Computed values

With r²SCAN ΔSCF on r²SCAN+rVV10 geometries, we obtain for a surface Ru atom (bonded to H, 6 Al and 4 Ru; level with the adsorbate-free surface's top heavy atom; one of 2 alike) beside reacted H2S (split into S (on Al and Ru) and 2 × H (on Ru)) on bare RuAl(110) (coverage 1.00 per nm²) (remark: its lab check passed, but had no case like this; its calibration, in a metal, may not carry over; other products may be lower) a core-level Ru 3d5/2 binding energy (from the Fermi level, calibrated to one measured line) of 278.65 eV.
Calculations on one H2O molecule on free-standing graphene with a six-atom hole (one ring) whose 6 rim atoms each carry one H with HSE06-D3(BJ) on r²SCAN+rVV10 geometries (remark: r2SCAN+rVV10 missed its lab check on the few such cases measured; partly strain, at r2SCAN+rVV10's lattice constant) yield an energy relative to the free gas (at the transition state for passing through) of 1.07 eV and a barrier to pass through the sheet from its physisorption well of 1.37 eV.
With DFT-r2SCAN, we obtain for an O atom (bonded to 3 Ga; 3.60 Å from the defect) at an O vacancy (charge +2; the missing O was bonded to 3 Ga; nearest metals Ga at 2.4 Å, Ga at 2.4 Å, Ga at 3.0 Å, Ga at 3.2 Å and Ga at 3.5 Å) in amorphous Ga2O3 (a-Ga2O3) (remark: not checked against measurements; a learned potential made the glass; includes a lasting rearrangement of the glass; without the cell's charged background, about 0.2 eV higher per unit of positive charge; with the core hole its sign may differ) an initial-state O 1s binding-energy shift (relative to its element's mean in the defect-free film) of 0.22 eV and an initial-state O 1s binding-energy shift (relative to the same atom without the defect) of 0.19 eV.
Calculations on tetragonal (P42/nmc) HfO2 with N on 3.12% of the anion sites and compensating vacancies on 1.56% of the O sites (clamped to the polar phase's (111) plane at +2% biaxial strain, in its own lowest orientation, Hf32O61N2 cell) with r²SCAN+rVV10 (remark: the tetragonal cell is distorted, and is tetragonal only on average) yield a mean Born effective charge of Hf of 5.18 e, a mean Born effective charge of O of -2.61 e and a mean Born effective charge of N of -3.20 e.
Calculations on the gas-phase dissociation HfCp(OMe)2⁺ → HfCp(OMe) + OCH3⁺ (rearranged) with ωB97M-V//ωB97X-D3(BJ) (remark: not checked against measurements; spin-contaminated) yield a dissociation energy at 0 K of 6.48 eV.
Calculations on LaScO3 perovskite (single-domain P21/c phase at 0 K, (111) thin film with -2% in-plane biaxial strain, axes apc ≤ bpc ≤ cpc, strain held fixed) with DFT-PBEsol (remark: not checked against measurements) yield a permittivity between fields of ±1 MV/cm (normal to the film) of 29.8, a polarization induced by 1 MV/cm (normal to the film) of 2.55 μC/cm² and an energy density stored at 1 MV/cm (normal to the film) of 1.28 J/cm³.
Calculations on an F atom (bonded to O of the surface; accepting an H bond from O) of reacted F2 (split into FHO (with OH from the slab, with no bond to the surface) and F (on Si)) on α-quartz SiO2(0001) with 9.7 geminal silanols per nm² (coverage 0.70 per nm²) with PBEsol ΔSCF on r²SCAN+rVV10 geometries (remark: not checked against measurements; other products may be lower; less sure, as electrons probably drifted into a level that the hole pulls down) yield a core-level F 1s binding-energy shift (relative to F bonded to F in gaseous F2) of -4.11 eV.
Calculations on the gas-phase reaction AlMe2(CF3) → AlMe(CF3) + Me with a collision-limit estimate on ωB97M-V//PBE0-D3(BJ) (remark: not checked against measurements) yield a log10 of an upper bound on the high-pressure rate constant in s⁻¹ (200 °C) of -22.0, a log10 of an upper bound on the high-pressure rate constant in s⁻¹ (300 °C) of -15.1 and a log10 of an upper bound on the high-pressure rate constant in s⁻¹ (400 °C) of -10.2.
Calculations on the reaction Mo(cht)(CO)3 → C10H7MoO3* + H* (by C-H scission, with the H going to the surface's N; Mo(cht)(CO)3 = tricarbonyl(cycloheptatriene)molybdenum) on TiN(100) (clean surface) (supercell area of 1.16 nm²) with optB88-vdW//r²SCAN+rVV10 (remark: not checked against measurements) yield a reaction energy (from the separated reactants to the adsorbed products, with the surface annealed) of -0.53 eV.
Calculations on the gas-phase dissociative ionization e⁻ + Y(MeCp) → Y + MeCp⁺ + 2 e⁻ with PBE0-D3(BJ)//ωB97X-D3(BJ) (remark: not checked against measurements; a ground state's spin is unsure; an atom's spin-orbit lowering may be too small) yield a thermochemical threshold energy at 0 K of 11.79 eV.
With DFT-PBEsol, we obtain for calcium- and titanium-codoped wurtzite AlN, with 8.33% and 8.33% of cation sites occupied, respectively ((0001) film, in-plane biaxial strain 0%, a single quasi-random Al40Ca4Ti4N48 configuration) (remark: the same calculation in r2SCAN+rVV10 missed its lab check) an electromechanical coupling kt² of 9.8 %.
Calculations on Sn-substituted brookite TiO2 (2 Sn replacing Ti per 8 formula units) (one quasi-random cell, stress-free, space group Pc) with HSE06 on r²SCAN+rVV10 geometries (remark: not checked against measurements; the brookite cell's phonons weren't tested) yield a calculated band gap of 4.24 eV.